First-principles data

Task: estimate the rVV10 result for C2F6Zn [P21/c] (at 2 GPa).
Answer: computed band gap 5.7 eV

Task: estimate the HSE result for Mg$_{2}$V$_{3}$O$_{8}$ [C2/m, #12].
Answer: computed band gap 2.0 eV

Q: What does HSE give for NiAlSn [F$\bar{4}$3m, #216] (on the lattice of NiAlGe)?
A: The computed band gap is 0.0 eV.

Q: What does GGA-PBEsol give for KCuF$_{6}$ [R$\bar{3}$, #148] (remark: doubtful: two programs disagree under PBEsol)?
A: The computed band gap is 0.8 eV.

Task: estimate the HSE result for KRb3Li4Te4 [I4mm] (-1% biaxial strain in the (001) plane).
Answer: computed band gap 3.1 eV

Task: estimate the vdW-DF-cx result for ScSiNO$_{2}$ [Imma, #74].
Answer: computed band gap 1.5 eV

Q: What does PBEsol+D3 give for Ba$_{3}$OS$_{2}$ [P$\bar{3}$m1, #164] (P-3m1 order with 33% unlike pairs)?
A: The computed band gap is 2.1 eV.

Q: What does mBEEF give for LaCuZn2Si [Imm2] (on the lattice of LaAuZn2Si)?
A: The computed band gap is 0.0 eV.

Task: estimate the vdW-DF2 result for In$_{5}$GaAl$_{2}$N$_{2}$P$_{6}$ [Cm, #8] (-1% uniaxial strain along [001]).
Answer: computed band gap 0.0 eV

Task: estimate the HSE result for RhSrNaF6 [P312] (biaxial ε∥ = +2.4%, (0001) plane).
Answer: computed band gap 4.6 eV

Q: What does HSE give for C$_{14}$H$_{24}$CoN$_{2}$O$_{15}$As$_{4}$ [C2/c, #15] (remark: doubtful: the run may have ended in a false, metastable or unconverged electronic or spin state)?
A: The computed band gap is 3.4 eV.

Q: What does HSE06+D3(BJ) give for HfPt$_{2}$Se$_{4}$Te$_{2}$ [Cm, #8] (+2% biaxial strain in the (001) plane, other dimensions held)?
A: The computed band gap is 0.4 eV.

Q: What does HSE give for Mg2NaAlSe4 [I-42m]?
A: The computed band gap is 3.6 eV.

Q: What does PBEsol+DMFT give for Co$_{3}$PO$_{8}$ [R$\bar{3}$m, #166] (at 20 GPa)?
A: The computed band gap is 0.0 eV.

Q: What does BEEF-vdW give for MgLaPd [C2/m, #12] (at 2 GPa)?
A: The computed band gap is 0.0 eV.

Q: What does HSE give for AgSnGaF$_{6}$ [P3, #143]?
A: The computed band gap is 5.1 eV.